DFT results

When monoclinic FeTlNaBr5 in C2/c is calculated with r2SCAN+U+rVV10, the total magnetic moment per atom is 0.0 Bohr magnetons per atom.